Calculated properties

C28H20N2O2S2 (space group P21/c, monoclinic) | PET-MAD-S 1.6+D3(BJ) (machine-learned potential) (remark: without LO-TO splitting) | maximum zone-center phonon frequency (no LO-TO splitting) 3214 cm⁻¹